First-principles data

monoclinic GeCu<sub>2</sub>O<sub>4</sub> (No. 15), +1.2% axial strain in the [100] direction; HSE06; longest distance from Cu to its first shell of neighbours 1.948 Å; mean transverse strain -0.741 %
monoclinic LaCuSnS<sub>3</sub> (No. 11), biaxial ε<sub>∥</sub> = -1%, (001) plane; PBEsol; longest distance from Cu to its first shell of neighbours 2.436 Å; strain normal to the (001) plane 1.050 %
chalcostibite CuSbS<sub>2</sub>, +3% axial strain in the [100] direction; r2SCAN; longest distance from Cu to its first shell of neighbours 2.316 Å; mean transverse strain -0.588 %
Sc3NiCu2 (Cmmm); r2SCAN; longest distance from Cu to its first shell of neighbours 2.823 Å
orthorhombic Ta<sub>3</sub>Ru<sub>4</sub>Cu (No. 47), +1.5% axial strain in the [001] direction; r2SCAN; longest distance from Cu to its first shell of neighbours 3.206 Å; mean transverse strain -0.449 %
orthorhombic Cu<sub>5</sub>Ga (No. 65), biaxial ε<sub>∥</sub> = +1%, (001) plane; r2SCAN; longest distance from Cu to its first shell of neighbours 2.598 Å; strain normal to the (001) plane -1.313 %
orthorhombic Cu<sub>3</sub>Ni<sub>3</sub>Sn<sub>2</sub> (No. 69); r2SCAN; longest distance from Cu to its first shell of neighbours 2.687 Å
orthorhombic AgCu<sub>2</sub>PS<sub>4</sub> (No. 31); r2SCAN; longest distance from Cu to its first shell of neighbours 2.313 Å